First-principles data

formula	space group	system	functional	remark	result
FeSeS	P2$_{1}$/c	-	r2SCAN	-	electron effective mass 1.66 electron masses
Au$_{2}$Sb	P6$_{3}$/mmc	(11$\bar{2}$0) facet, 6.2 Å slab	HSE06	doubtful: it includes the strain energy of another functional's geometry	surface energy 0.7 J/m²
WRh$_{3}$	Pmmn	(1 0 0) facet, 8.6 Å slab	r2SCAN	-	mean distance to the nearest neighbour 2.575 Å; distance between the film's outermost nuclei 6.550 Å; shortest distance between two atoms 2.526 Å
CaY2Cu	P4/mmm	(110) surface, 4.9 Å film	HSE06	doubtful: it includes the strain energy of another functional's geometry	surface energy 0.8 J/m²
Sc$_{3}$RhAl$_{3}$Sn$_{2}$	P$\bar{6}$2m	-	r2SCAN	-	volume 19 Å³ per atom
HgPbTe$_{2}$	P4/mmm	-	SCAN+rVV10	-	energy of mixing from PbTe and HgTe in the Fm-3m structure 66.70 meV/atom
α-neptunium	-	(0 0 1) facet, 5.9 Å slab	LDA+SOC	-	surface energy 3.0 J/m²
Si$_{2}$Te	Cmcm	nanosheet, 2 layers thick	rVV10	-	work function 4.1 eV